Simulation summary

HSE06 predicts that interstitial Al diffusion in α-quartz silica (path: the lowest for long-range travel along one line, charge +3) (remark: not checked against measurements) has an activation barrier for hopping of 0.23 eV. r2SCAN+rVV10 on rescaled rev-vdW-DF2 geometries gives one Pt atom filling a single Rh vacancy 4.3 Å beneath the Al/Rh-terminated (110) facet of RhAl (remark: the same calculation in rev-vdW-DF2 missed its lab check on pure metals) a substitutional formation energy E_form (Pt supplied by solid platinum, Rh removed to solid rhodium) of 0.31 eV. HSE06 predicts that a-Ga2O3:H_i (model 4 (180 atoms/cell)) (remark: a learned potential made the glass; not checked against measurements; the RPA puts such levels lower in energy) has a (+1/-1) CTL below the CBM (minimum-energy site for each charge, hydridic H only at -1) of 0.07 eV and a (+1/-1) charge transition level below the conduction band minimum, between the most stable site of each charge state of 0.08 eV. PBEsol on HSE06 geometries gives the point defect Mn_Hf in baddeleyite-type hafnium oxide (charge -1, spin 2, about C1 symmetry, nucleus: Mn with 6 O at 1.88 to 2.26 Å, part of the defect and with the most spin) a Voronoi spin population of the atom of 3.678 electrons. r2SCAN+rVV10 predicts that the tetragonal polymorph of ZrO2 (P42/nmc) with cerium replacing 6.25% of the host cations (0% biaxial strain relative to the polar phase's (111) plane, lowest-energy orientation for this phase, one Zr30Ce2O64 SQS cell) (remark: not checked against measurements) has a calculated band gap E_g (counting any defect levels) of 2.8 eV. RPBE//rev-vdW-DF2 gives the reaction Si2* → 2 Si* on Si-terminated tetragonal MoSi2(112) (remark: not checked against measurements; the surface itself rearranges) a ΔE_rxn (species adsorbed separately) of 0.01 eV. LAK on r2SCAN geometries predicts that an O atom (neighbours Ga at 1.98 Å (which has 5 O), Zn at 2.01 Å (3 O), In at 2.23 Å (6 O), In at 2.23 Å (6 O); 3.23 Å from the defect) at an O vacancy (charge +1; the missing O was bonded to 1 Ga and 3 Zn; nearest metals Zn at 1.8 Å, Zn at 1.9 Å, Zn at 2.6 Å, Ga at 3.0 Å and In at 3.4 Å) in InGaZnO4 (amorphous) (remark: a learned potential made the glass; this form is never the stable one in HSE06) has an integrated s spin density within the atom's PAW sphere of 0.002 electrons and an on-site p spin magnetisation within the PAW radius of 0.035 electrons. HSE06 on r2SCAN geometries (VASP) predicts that Ga_Si at the (111) extrinsic stacking fault in silicon (No. 227) (charge state -1) (remark: not checked against measurements) has a segregation energy at the site closest to the fault plane (negative = bound) of -0.009 eV and a ΔE_seg (most favorable site near the fault, negative = segregation favored) of -0.030 eV.